compound & case & functional & remark & result \\
\hline
the aqueous cleavage of the Ta-O bond of TaO(OH)2-OTaO(OH)2 (a cluster model of Ta2O5) by water & 3 further explicit waters, in pure water, hydrolysis & r²SCAN-D4/SMD//B3LYP-D4 & this method missed its lab check; the metal has fewer neighbors than in many solids, so may react far more easily than its film; the metal may hold too few waters; ωB97M-V's barriers on metals are below measured ones; forms with a further bridge, which can be much lower, were left out & overall free-energy barrier ΔG‡ (25 °C, largest climb from the reactants or any earlier minimum) 54.6 kJ/mol; log10 of the pseudo-first-order Eyring rate constant per bond in s⁻¹ at 25 °C in pure water 3.2 \\
SiF$_3$-SiF$_3$ as a silicon cluster model, Si-Si bond oxidized by HO$_2$⁻(aq) & 3 additional explicit water molecules, 1 M etchant, stepwise oxidation, alternative to the lowest pathway found & r²SCAN-D4/SMD//B3LYP-D4 & this method missed its lab check & overall free-energy barrier ΔG‡ (25 °C, largest climb from the reactants or any earlier minimum) 20.1 kJ/mol \\
acetic-acid-assisted hydrolysis of the Si-O bond in Si(OSiH$_3$)$_2$F-OSiH$_3$, a cluster model of SiO$_2$, in aqueous solution & 3 additional explicit water molecules, 1 M etchant, associative mechanism & ωB97M-V/SMD//B3LYP-D4 & this method missed its lab check & overall free-energy barrier ΔG‡ (25 °C, largest climb from the reactants or any earlier minimum) 64.4 kJ/mol; log₁₀(k$_{TST}$/s⁻¹) per bond (25 °C, [etchant] = 1 M) 1.5; Eyring log(k$_2$/M⁻¹ s⁻¹) per bond at 25 °C and infinite dilution 1.5 \\
Si nitride Si-N bond cleavage by OH⁻ (Si(NH$_2$)$_3$-NH$_2$ cluster, aqueous phase) & 2 additional explicit water molecules, 1 M etchant, associative mechanism & LC-ωPBE-D3(BJ)/SMD//B3LYP-D4 & this method missed its lab check; ωB97M-V's Si-N barriers are far below those from measured etch rates & overall free-energy barrier ΔG‡ (25 °C, largest climb from the reactants or any earlier minimum) 79.0 kJ/mol; log₁₀(k$_{TST}$/s⁻¹) per bond (25 °C, [etchant] = 1 M) -1.1 \\
the aqueous oxidation of the Si-H bond of Si(SiH3)F2-H (a cluster model of silicon) by H2O2 with NH3 & 3 further explicit waters, etchant at 1 mol/L, its parts already together, multistep oxidation & DLPNO-CCSD(T)/CBS//B3LYP-D4 plus ωB97M-V/SMD solvation & this method missed its lab check & Gibbs free energy of activation ΔG‡ at 25 °C for the greatest climb from the reactants or any previously reached minimum (whether or not on the path) 50.8 kJ/mol; log₁₀(k$_{TST}$/s⁻¹) per bond (25 °C, [preassociated etchant] = 1 M) 3.9 \\
aqueous-phase scission of the Si-O linkage by H$_3$PO$_4$ with H$_3$O⁺ in the Si(CH$_3$)(OH)$_2$-OSiH$_3$ cluster representing a low-κ organosilicate dielectric & 3 extra explicit H2O, [preassociated etchant] = 1 M, associative mechanism & ωB97M-V/C-PCM//B3LYP-D4 & this method missed its lab check & overall free-energy barrier ΔG‡ (25 °C, largest climb from the reactants or any earlier minimum) 95.2 kJ/mol; log₁₀(k$_{TST}$/s⁻¹) per bond (25 °C, [preassociated etchant] = 1 M) -3.9 \\
aq. Br$_2$ oxidation of In(OH)$_2$(H$_2$O)-PH$_2$ (In-P bond, InP cluster model) & 3 additional explicit water molecules, 1 M etchant, stepwise oxidation & ωB97M-V/SMD//B3LYP-D4 & this method missed its lab check; rough, as its top isn't a saddle; the metal has fewer neighbors than in many solids, so may react far more easily than its film; the metal may hold too few waters; ωB97M-V's barriers on metals are below measured ones & overall free-energy barrier ΔG‡ (25 °C, largest climb from the reactants or any earlier minimum) 10.2 kJ/mol; log₁₀(k$_{TST}$/s⁻¹) per bond (25 °C, [etchant] = 1 M) 11.0 \\
wet-etch step in which aqueous OH⁻ breaks the Ti-O bond of the TiO$_2$ cluster model Ti(OH)$_3$-OTi(OH)$_3$ & no additional explicit waters, 1 M etchant, hydrolysis path & PBE0-D3(BJ)/SMD//B3LYP-D4 & this method missed its lab check; the metal has fewer neighbors than in many solids, so may react far more easily than its film; the metal may hold too few waters; with so few waters the barrier may be far off; ωB97M-V's barriers on metals are below measured ones; forms with a further bridge, which can be much lower, were left out & overall free-energy barrier ΔG‡ (25 °C, largest climb from the reactants or any earlier minimum) 38.3 kJ/mol; log₁₀(k$_{TST}$/s⁻¹) per bond (25 °C, [etchant] = 1 M) 6.1 \\
F⁻-induced Si–N bond scission in Si(OH)$_3$-NHSiH$_3$ (a cluster representing silicon nitride) in water & 1 M etchant, 4 more waters treated explicitly, associative channel, distinct from the lowest-lying path found & r²SCAN-D4/SMD//B3LYP-D4 & this method missed its lab check; ωB97M-V's Si-N barriers are far below those from measured etch rates & overall free-energy barrier ΔG‡ (25 °C, largest climb from the reactants or any earlier minimum) 47.8 kJ/mol \\
the aqueous cleavage of the Ga-N bond of GaCl2(H2O)-NHGa(OH)2(H2O) (a cluster model of GaN) by HF2⁻ & 3 further explicit waters, etchant at 1 mol/L, an alternative to the lowest path found, a path on which the metal first binds the new group & ωB97M-V/SMD//B3LYP-D4 & this method missed its lab check; the metal has fewer neighbors than in many solids, so may react far more easily than its film; the metal may hold too few waters; ωB97M-V's barriers on metals are below measured ones; forms with a further bridge, which can be much lower, were left out & overall free-energy barrier ΔG‡ (25 °C, largest climb from the reactants or any earlier minimum) 59.4 kJ/mol \\
wet-etch step in which aqueous HF$_2$⁻ breaks the In-N bond of the InN cluster model InF$_2$(H$_2$O)-NHIn(OH)$_2$(H$_2$O) & 3 additional explicit water molecules, 1 M etchant, alternative to the lowest pathway found, incoming group binds to the metal first & ωB97M-V/C-PCM//B3LYP-D4 & this method missed its lab check; the metal has fewer neighbors than in many solids, so may react far more easily than its film; the metal may hold too few waters; ωB97M-V's barriers on metals are below measured ones; forms with a further bridge, which can be much lower, were left out & overall free-energy barrier ΔG‡ (25 °C, largest climb from the reactants or any earlier minimum) 83.0 kJ/mol \\
rupture of the Mo–O bond of MoO$_2$(OH)-OMoO$_2$OH (a molecular model of MoO$_3$) on attack by acetic acid in water & 3 further explicit waters, etchant at 1 mol/L, a second alternative to the lowest path found, a path on which the metal first binds the new group & PBE0-D3(BJ)/SMD//B3LYP-D4 & this method missed its lab check; the metal has fewer neighbors than in many solids, so may react far more easily than its film; the metal may hold too few waters; ωB97M-V's barriers on metals are below measured ones; forms with a further bridge, which can be much lower, were left out & overall free-energy barrier ΔG‡ (25 °C, largest climb from the reactants or any earlier minimum) 46.4 kJ/mol \\
the aqueous cleavage of the Sn-O bond of Sn(OH)3-OZn(OH)(H2O)2 (a cluster model of an oxide of In, Ga, Zn or Sn, such as IGZO or ITO) by HF & 3 further explicit waters, etchant at 1 mol/L, an alternative to the lowest path found, a path on which the metal first binds the new group & r²SCAN-D4/SMD//B3LYP-D4 & this method missed its lab check; the metal has fewer neighbors than in many solids, so may react far more easily than its film; the metal may hold too few waters; ωB97M-V's barriers on metals are below measured ones; forms with a further bridge, which can be much lower, were left out & overall free-energy barrier ΔG‡ (25 °C, largest climb from the reactants or any earlier minimum) 62.8 kJ/mol \\
neutral-water cleavage of the Si-Si bond in Si(OH)$_3$-Si(OH)$_3$, a cluster model for silicon, in the aqueous phase & microsolvated by 3 additional waters, in pure water, associative channel & LC-ωPBE-D3(BJ)/SMD//B3LYP-D4 & this method missed its lab check & overall free-energy barrier ΔG‡ (25 °C, largest climb from the reactants or any earlier minimum) 123.9 kJ/mol; log10 of the pseudo-first-order Eyring rate constant per bond in s⁻¹ at 25 °C in pure water -8.9 \\
In–O bond cleavage in InCl$_2$(H$_2$O)-OIn(OH)$_2$(H$_2$O) (a cluster model of In$_2$O$_3$) by HCl in aqueous solution & 3 additional explicit water molecules, 1 M pre-associated etchant, alternative to the lowest pathway found, incoming group binds to the metal first & r²SCAN-D4/SMD//B3LYP-D4 & this method missed its lab check; the metal has fewer neighbors than in many solids, so may react far more easily than its film; the metal may hold too few waters; ωB97M-V's barriers on metals are below measured ones; forms with a further bridge, which can be much lower, were left out & overall free-energy barrier ΔG‡ (25 °C, largest climb from the reactants or any earlier minimum) 38.6 kJ/mol \\
the aqueous cleavage of the Si-N bond of Si(NH2)2-NH in the ring Si(NH2)2NH(SiH2NH)3 (a cluster model of silicon nitride) by HF2⁻ & 3 further explicit waters, etchant at 1 mol/L, associative path & r²SCAN-D4/SMD//B3LYP-D4 & this method missed its lab check; probably overstates the barrier, as another protonated group would leave first; ωB97M-V's Si-N barriers are far below those from measured etch rates & overall free-energy barrier ΔG‡ (25 °C, largest climb from the reactants or any earlier minimum) 53.4 kJ/mol; log₁₀(k$_{TST}$/s⁻¹) per bond (25 °C, [etchant] = 1 M) 3.4 \\
the aqueous oxidation of the Ge-Si bond of GeH2-Si on an edge of a ten-atom cage cut from silicon and capped with H, as on a (100) face, with Si elsewhere (a cluster model of SiGe) by H2O2 & 3 further explicit waters, etchant at 1 mol/L, an alternative to the lowest path found, one-step oxidation & r²SCAN-D4/SMD//B3LYP-D4 & this method missed its lab check; ωB97M-V's barriers for Ge and SiGe are far above those from measured etch rates & overall free-energy barrier ΔG‡ (25 °C, largest climb from the reactants or any earlier minimum) 94.6 kJ/mol \\
the aqueous cleavage of the Si-C bond of Si(OH)-CH2 at a corner of the cage Si4(CH2)6, whose other corners bear H (a cluster model of SiC) by acid hydrolysis with H3O⁺ & 3 further explicit waters, etchant at 1 mol/L, an alternative to the lowest path found, direct path with no adduct & LC-ωPBE-D3(BJ)/SMD//B3LYP-D4 & this method missed its lab check; probably too high, as the hydronium must stay beside the bond & overall free-energy barrier ΔG‡ (25 °C, largest climb from the reactants or any earlier minimum) 167.7 kJ/mol \\
the aqueous cleavage of the Si-Sb bond of Si(OH)3-SbH2 (a cluster model of antimony-doped silicon) by OH⁻ & 3 further explicit waters, etchant at 1 mol/L, associative path & r²SCAN-D4/SMD//B3LYP-D4 & this method missed its lab check & overall free-energy barrier ΔG‡ (25 °C, largest climb from the reactants or any earlier minimum) 53.3 kJ/mol; log₁₀(k$_{TST}$/s⁻¹) per bond (25 °C, [etchant] = 1 M) 3.5 \\
nucleophilic cleavage by F⁻ of the Si–N bond in the SiF3-NHSi(OH)3 cluster model of Si3N4 in aqueous media & 3 further explicit waters, etchant at 1 mol/L, associative path & r²SCAN-D4/SMD//B3LYP-D4 & this method missed its lab check; ωB97M-V's Si-N barriers are far below those from measured etch rates & overall free-energy barrier ΔG‡ (25 °C, largest climb from the reactants or any earlier minimum) 36.3 kJ/mol; log₁₀(k$_{TST}$/s⁻¹) per bond (25 °C, [etchant] = 1 M) 6.4 \\
Si-O bond breaking by H2O, with assistance from HF, in the water-solvated Si(OH)$_2$F-OSi(OH)$_3$ cluster model of SiO$_2$ & 1 M etchant, 3 more waters treated explicitly, associative channel, distinct from the lowest-lying path found & LC-ωPBE-D3(BJ)/SMD//B3LYP-D4 & this method missed its lab check & overall free-energy barrier ΔG‡ (25 °C, largest climb from the reactants or any earlier minimum) 67.6 kJ/mol \\
H$_3$O⁺-mediated Sc–N bond hydrolysis in Sc(OH)F(H$_2$O)–NHSc(OH)$_2$(H$_2$O) (ScN cluster model) in aqueous solution & hydrolytic pathway, 1 M etchant, 3 added explicit waters & LC-ωPBE-D3(BJ)/SMD//B3LYP-D4 & this method missed its lab check; the metal has fewer neighbors than in many solids, so may react far more easily than its film; the metal may hold too few waters; ωB97M-V's barriers on metals are below measured ones; forms with a further bridge, which can be much lower, were left out & overall free-energy barrier ΔG‡ (25 °C, largest climb from the reactants or any earlier minimum) 55.1 kJ/mol; log₁₀(k$_{TST}$/s⁻¹) per bond (25 °C, [etchant] = 1 M) 3.1 \\
aqueous cleavage of the Si-O bond of SiF-O at a corner of the prism Si6O9, on the edge between its two triangles, whose other corners bear H (a cluster model of SiO2) by water & microsolvated by 3 additional waters, in pure water, associative channel & ωB97M-V/SMD//B3LYP-D4 & this method missed its lab check & overall free-energy barrier ΔG‡ (25 °C, largest climb from the reactants or any earlier minimum) 60.0 kJ/mol; log10 of the pseudo-first-order Eyring rate constant per bond in s⁻¹ at 25 °C in pure water 2.3 \\
Si–O bond cleavage in Si(OSiH$_3$)F$_2$-OSiH$_3$ (a cluster model of SiO$_2$) by H$_3$PO$_4$ in aqueous solution & 1 additional explicit water molecule(s), 1 M etchant, competing associative route other than the lowest path found & r²SCAN-D4/SMD//B3LYP-D4 & this method missed its lab check & overall free-energy barrier ΔG‡ (25 °C, largest climb from the reactants or any earlier minimum) 62.9 kJ/mol \\
wet-etch reaction in which aqueous NH$_2$O⁻ breaks the Si-Si bond of silicon modeled as a Si(SiH$_3$)$_2$F-SiH$_3$ cluster & 1 M etchant, 3 more waters treated explicitly, associative channel, distinct from the lowest-lying path found & ωB97M-V/C-PCM//B3LYP-D4 & this method missed its lab check; rough, as a constrained structure stands in for a saddle & overall free-energy barrier ΔG‡ (25 °C, largest climb from the reactants or any earlier minimum) 63.3 kJ/mol \\
the aqueous cleavage of the Sc-O bond of Sc(OH)2(H2O)-OSc(OH)2(H2O) (a cluster model of Sc2O3) by H2O2 (keeping its O-O bond) & 3 further explicit waters, etchant at 1 mol/L, an alternative to the lowest path found, a path on which the metal first binds the new group & ωB97M-V/SMD//B3LYP-D4 & this method missed its lab check; the metal has fewer neighbors than in many solids, so may react far more easily than its film; the metal may hold too few waters; ωB97M-V's barriers on metals are below measured ones; forms with a further bridge, which can be much lower, were left out & overall free-energy barrier ΔG‡ (25 °C, largest climb from the reactants or any earlier minimum) 52.1 kJ/mol \\
aqueous oxidation of the Si-Si bond of Si(OH)-Si at a corner of a ten-atom cage cut from silicon and capped with H, as on a (111) face (a cluster model of silicon) by H2O2 with F⁻ & stepwise oxidation by 1 molar preassociated etchant with 3 added explicit waters & ωB97M-V/C-PCM//B3LYP-D4 & this method missed its lab check & overall free-energy barrier ΔG‡ (25 °C, largest climb from the reactants or any earlier minimum) 66.7 kJ/mol; log₁₀(k$_{TST}$/s⁻¹) per bond (25 °C, [preassociated etchant] = 1 M) 1.1 \\
the aqueous cleavage of the Si-N bond of Si(OH)3-NHSi(NH2)3 (a cluster model of silicon nitride) by OH⁻ & 3 further explicit waters, etchant at 1 mol/L, associative path & PBE0-D3(BJ)/SMD//B3LYP-D4 & this method missed its lab check; ωB97M-V's Si-N barriers are far below those from measured etch rates & overall free-energy barrier ΔG‡ (25 °C, largest climb from the reactants or any earlier minimum) 53.6 kJ/mol; log₁₀(k$_{TST}$/s⁻¹) per bond (25 °C, [etchant] = 1 M) 3.4 \\
the aqueous cleavage of the Ga-O bond of Ga(OH)2(H2O)-OSn(OH)3 (a cluster model of an oxide of In, Ga, Zn or Sn, such as IGZO or ITO) by HF with H3O⁺ & 3 further explicit waters, etchant at 1 mol/L, its parts already together, a path on which the metal first binds the new group & ωB97M-V/SMD//B3LYP-D4 & this method missed its lab check; the metal has fewer neighbors than in many solids, so may react far more easily than its film; the metal may hold too few waters; ωB97M-V's barriers on metals are below measured ones; forms with a further bridge, which can be much lower, were left out & overall free-energy barrier ΔG‡ (25 °C, largest climb from the reactants or any earlier minimum) 54.2 kJ/mol; log₁₀(k$_{TST}$/s⁻¹) per bond (25 °C, [preassociated etchant] = 1 M) 3.3 \\
neutral aqueous hydrolysis of Ga(OH)F(H$_2$O)–NHGa(OH)$_2$(H$_2$O) (a cluster mimicking GaN) at the Ga–N bond & hydrolysis in pure water, 3 additional explicit water molecules & LC-ωPBE-D3(BJ)/SMD//B3LYP-D4 & this method missed its lab check; the metal has fewer neighbors than in many solids, so may react far more easily than its film; the metal may hold too few waters; ωB97M-V's barriers on metals are below measured ones; forms with a further bridge, which can be much lower, were left out & overall free-energy barrier ΔG‡ (25 °C, largest climb from the reactants or any earlier minimum) 60.8 kJ/mol; log10 of the pseudo-first-order Eyring rate constant per bond in s⁻¹ at 25 °C in pure water 2.1 \\
neutral aqueous hydrolysis of Al(NH$_2$)$_2$(NH$_3$)–NHAl(NH$_2$)$_2$(NH$_3$) (a cluster mimicking AlN) at the Al–N bond & hydrolysis in pure water, 3 additional explicit water molecules & r²SCAN-D4/SMD//B3LYP-D4 & this method missed its lab check; the metal has fewer neighbors than in many solids, so may react far more easily than its film; the metal may hold too few waters; ωB97M-V's barriers on metals are below measured ones; forms with a further bridge, which can be much lower, were left out & overall free-energy barrier ΔG‡ (25 °C, largest climb from the reactants or any earlier minimum) 33.5 kJ/mol; log10 of the pseudo-first-order Eyring rate constant per bond in s⁻¹ at 25 °C in pure water 6.9 \\
aqueous oxidation of the Si-As bond of SiF3-AsH2 (a cluster model of arsenic-doped silicon) by HO2⁻ & 3 additional explicit water molecules, 1 M etchant, stepwise oxidation & ωB97M-V/C-PCM//B3LYP-D4 & this method missed its lab check & overall free-energy barrier ΔG‡ (25 °C, largest climb from the reactants or any earlier minimum) 45.7 kJ/mol; log₁₀(k$_{TST}$/s⁻¹) per bond (25 °C, [etchant] = 1 M) 4.8 \\